{"compound": "otherwise Cl-terminated Si(001)-(2×1)", "system": "reaction Si2H6(g) → SiH3* + SiH3* (dissociative adsorption) at the two atoms of one dimer (bare Si and bare Si), 2.36 nm² cell", "method": "transition-state theory on HSE06-D3(BJ)//r2SCAN+rVV10 with a ωB97M-V cluster correction", "remark": "r2SCAN+rVV10 missed its lab check on barriers", "log10 of the number of barrier crossings per second per free site from the gas at 1 Torr, 400 °C": 3.1, "log10 of the number of barrier crossings per second per free site from the gas at 1 Torr, 600 °C": 2.8, "log10 of the number of barrier crossings per second per free site from the gas at 1 Torr, 800 °C": 2.7, "log10 of the number of barrier crossings per second per free site from the gas at 1 Torr, 1000 °C": 2.6, "log10(k/s⁻¹) from the adsorbed state at 400 °C": 8.6, "log10(k/s⁻¹) from the adsorbed state at 600 °C": 9.4}